First-principles data

Within r2SCAN, an O substitutional on N (next to 1 Cr, 1 Ti and 4 W) in Cr<sub>2</sub>N<sub>2</sub>TiW (No. 99) (substituted fraction x = 1/8) is found to have an energy of substitution of -0.7 eV.
Bi substituting for S in GaS (R-3m) (1 in 26) was studied in MS-PBEl (remark: doubtful: it includes the strain energy of another functional's geometry), where its energy of substitution equals 2.7 eV.
A S substitutional on Se (site 2 of 3) in PdSe<sub>6</sub>Ta<sub>2</sub> (No. 12) (substituted fraction x = 1/18) was studied in HSE06+D3(BJ), where its energy of substitution equals -0.4 eV.
Within r2SCAN, an Al substitutional on Pt in GaIn<sub>8</sub>Pt<sub>3</sub> (No. 221) (substituted fraction x = 1/6) is found to have an energy of substitution of 2.1 eV.
Within SevenNet-l3i5 (machine-learned potential), a Zn substitutional on Pt (site 1 of 3) in CuLa<sub>2</sub>Pt<sub>4</sub>Si<sub>3</sub> (No. 21) (substituted fraction x = 1/12) (remark: doubtful) is found to have an energy of substitution of 1.2 eV.
Within PET-OMat-S (machine-learned potential), a Nb substitutional on Pd in hexagonal palladium monotelluride (substituted fraction x = 1/16) is found to have an energy of substitution of 0.5 eV.
An Al substitutional on Ge in GeHfRu<sub>2</sub> (No. 225) (substituted fraction x = 1/8) was studied in PET-MAD-S 1.6 (machine-learned potential), where its energy of substitution equals -0.9 eV.
A Ta substitutional on Co in cubic Laves phase Co<sub>2</sub>Ti (substituted fraction x = 1/16) was studied in optB86b-vdW (remark: doubtful: it includes the strain energy of another functional's geometry), where its energy of substitution equals 0.7 eV.
A Sn substitutional on Si in TiSi<sub>2</sub> (titanium disilicide) (No. 153) (substituted fraction x = 1/18) was studied in LDA (remark: doubtful: it includes the strain energy of another functional's geometry), where its energy of substitution equals 1.3 eV.
A Hg substitutional on In (site 2 of 3) in Cu<sub>4</sub>In<sub>3</sub>Sn (No. 25) (substituted fraction x = 1/12) was studied in r2SCAN+SOC (remark: doubtful: it includes the strain energy of another functional's geometry), where its energy of substitution equals 0.4 eV.
Within r2SCAN+D3(BJ)-ATM, B substituting for N (next to 3 Mo and 3 V) in V3Mo5N8 (P-3m1) (1 in 16) is found to have an energy of substitution of 1.7 eV.
Within r2SCAN, a Te substitutional on Si in B20 ruthenium monosilicide (substituted fraction x = 1/16) is found to have an energy of substitution of 3.3 eV.